- SrCaS2 (space group R-3m), +3% biaxial strain in the (10-10) plane, other dimensions held: DFT-PBEsol ΔE vs. the undeformed cell 17.39 meV/atom, average in-plane normal stress (+ tensile, − compressive) 3.586 GPa